First-principles data

Q: What does r²SCAN, against HSE06's band edges give for a carbon interstitial defect in Sn3Zn3Cu6Se4S8 [Cm]?
A: The defect's donor level, below the conduction-band bottom is 0.61 eV and the defect's deepest level, from the nearer band edge is 0.32 eV.

Task: estimate the r²SCAN, against HSE06's band edges result for a nickel atom occupying a silicon lattice site in wurtzite silicon carbide.
Answer: defect's donor level, below the conduction-band bottom 2.44 eV, defect's acceptor level, above the valence-band top 1.15 eV and defect's deepest level, from the nearer band edge 1.15 eV

Q: What does r²SCAN, against HSE06's band edges give for a nitrogen interstitial in HfZnN2 [P3m1]?
A: The defect's donor level, below the conduction-band bottom is 2.29 eV, the defect's acceptor level, above the valence-band top is 1.50 eV and the defect's deepest level, from the nearer band edge is 1.50 eV.

Task: estimate the r²SCAN, against HSE06's band edges result for a beryllium interstitial defect in SnInCuSe4 [I-4].
Answer: defect's donor level, below the conduction-band bottom 0.34 eV and defect's deepest level, from the nearer band edge 0.34 eV

Task: estimate the r²SCAN, against HSE06's band edges result for a hydrogen interstitial defect in wurtz-stannite CdCu2SiSe4.
Answer: defect's donor level, below the conduction-band bottom 0.74 eV, defect's deepest level, from the nearer band edge 0.74 eV, defect's acceptor level, above the valence-band top 0.83 eV and formation energy of interstitial H⁺ at the valence-band top 1.05 eV

Task: estimate the a hydrogen-like model (on r²SCAN's band mass) result for interstitial Na in Sr4Ti3O10 [I4/mmm] (remark: a hydrogen-like estimate).
Answer: defect's donor level, below the conduction-band bottom 0.00 eV and defect's deepest level, from the nearer band edge 0.00 eV

Task: estimate the a hydrogen-like model (on r²SCAN+rVV10's band mass) result for a zinc interstitial defect in 1T-titanium(IV) sulfide (remark: a hydrogen-like estimate).
Answer: defect's donor level, below the conduction-band bottom 0.00 eV and defect's deepest level, from the nearer band edge 0.01 eV

Q: What does a hydrogen-like model (on r²SCAN's band mass) give for a gold interstitial defect in Lu3Ga5O12 garnet (remark: a hydrogen-like estimate)?
A: The defect's donor level, below the conduction-band bottom is 0.03 eV.

Q: What does r²SCAN, against HSE06's band edges give for an iron atom occupying an yttrium lattice site in Y2Ba3O6 [I4/mmm]?
A: The defect's donor level, below the conduction-band bottom is 2.39 eV, the defect's acceptor level, above the valence-band top is 3.16 eV, the defect's deepest level, from the nearer band edge is 1.60 eV, the peak of the defect's emission is 1.05 eV and the defect's classical barrier to capture is 0.21 eV.

Q: What does r²SCAN, against HSE06's band edges give for a lead atom occupying a bismuth lattice site in Ta3Bi7O18 [C2/m]?
A: The defect's donor level, below the conduction-band bottom is 2.54 eV, the defect's deepest level, from the nearer band edge is 1.00 eV and the dopant acceptor level above the valence-band top is 1.00 eV.

Task: estimate the r²SCAN, against HSE06's band edges result for Si on S's site in Tm2S3 [P21/m] (remark: 4f levels left out).
Answer: defect's donor level, below the conduction-band bottom 0.79 eV

Q: What does a hydrogen-like model (on r²SCAN's band mass) give for interstitial Mg in Cu2HgSnSe2S2 [C2] (remark: a hydrogen-like estimate)?
A: The defect's donor level, below the conduction-band bottom is 0.00 eV and the defect's deepest level, from the nearer band edge is 0.02 eV.

Task: estimate the r²SCAN, against HSE06's band edges result for interstitial H in Mg3BN3 [P63/mmc].
Answer: defect's donor level, below the conduction-band bottom 0.36 eV, defect's acceptor level, above the valence-band top 2.17 eV, defect's deepest level, from the nearer band edge 0.36 eV and formation energy of interstitial H⁺ at the valence-band top, from H2 gas -0.96 eV

Task: estimate the a hydrogen-like model (on r²SCAN's band mass) result for interstitial P in Cd5ZnO6 [C2/m] (remark: a hydrogen-like estimate).
Answer: defect's donor level, below the conduction-band bottom 0.00 eV and defect's deepest level, from the nearer band edge 0.10 eV

Task: estimate the r²SCAN, against HSE06's band edges result for a hydrogen interstitial defect in ordered Ge0.75Si0.25O2 [P3_221].
Answer: defect's donor level, below the conduction-band bottom 1.36 eV, defect's deepest level, from the nearer band edge 1.36 eV and formation energy of interstitial H⁺ at the valence-band top, from H2 gas -2.47 eV

Q: What does a hydrogen-like model (on r²SCAN's band mass) give for interstitial Na in NiAs-type BaO [P63/mmc] (remark: a hydrogen-like estimate)?
A: The defect's donor level, below the conduction-band bottom is 0.02 eV and the defect's deepest level, from the nearer band edge is 0.02 eV.